Computed values

## intermetallic TiTa$_{3}$Co$_{8}$ (space group P$\bar{4}$m2), -2% equibiaxial strain in (001)
DFT (PBEsol) results
lattice constant a: 4.584 Å
lattice constant c: 6.740 Å
density: 12.45 g/cm³
mean distance to the nearest neighbour: 2.422 Å
shortest distance from Ti to its first shell of neighbours: 2.695 Å
longest distance from Ti to its first shell of neighbours: 2.822 Å